Crystal & System & Method & Remark & Result \\
\hline
low-density non-crystalline InGaZnO4 (mass density 4.75 g/cm³) & Ga atom (bonded to 4 O; 3.79 Å from the defect) at interstitial H (charge -1; as a hydroxyl; nearest metals Zn at 2.4 Å, Zn at 2.4 Å, Zn at 2.5 Å, Zn at 2.5 Å and Ga at 2.6 Å) & LAK on r2SCAN geometries & such values missed their lab check; a learned potential made the glass; it may ionize in a larger cell; metals trap two of the electrons, and in HSE06 such forms are almost never as stable as charge +1; the sign means little, as η is near 1 & quadrupole interaction constant C_Q of the ⁷¹Ga nucleus -13.9 MHz \\
SiO2 (amorphous, 4.1 surface OH per nm²) & C atom (in C5H13O2Si; bonded to 2 H and 2 C) of the adsorbed product of the step O-H* + Si(nPr)(OMe)3 → O-Si(nPr)(OMe)2* + MeOH, adsorption density 0.69 nm⁻² & r2SCAN on r2SCAN+rVV10 geometries & one small patch, and a learned potential made the glass; the surface is metastable, as it has a lower form; the product may have lower forms & atoms-in-molecules (AIM) charge on C in the ground state 0.09 e; q_Bader(C) with the core hole (hole charge included) -1.05 e; Bader electrons gained by the adsorbate upon core-hole creation (overestimates the charge transfer) 0.06 \\